First-principles data

r2SCAN predicts that KLa4AlTiTa4O20 (space group #2) has a net spin moment of 0.00 μ_B/atom. r2SCAN predicts that Zr5Hg2Pb2C2N2 (space group #164) has a net spin moment of 0.00 μ_B/atom. r2SCAN gives ordered AlSe0.5S0.5 (space group #160) a net spin moment of 0.00 μ_B/atom. In experiments on FeSi (phase not stated), the saturation moment per atom is 0.1 μB (5 K, disordered alloy, per Fe atom, magnetisation measurements). r2SCAN gives iron monosilicide (FeSi) (space group #62) a net spin moment of 0.00 μ_B/atom. r2SCAN+rVV10 predicts that Mg4TeSe3 (space group R-3m) has a net spin moment of 0.00 μ_B/atom. r2SCAN+rVV10 gives Y12Bi3PdSe8 (space group #12) a net spin moment of 0.00 μ_B/atom. r2SCAN predicts that Ba4Lu3HO7I2 (space group #63) has a net spin moment of 0.00 μ_B/atom. PBEsol predicts that magnesium metal (Mg) (space group #227) has a net spin moment of 0.00 μ_B/atom.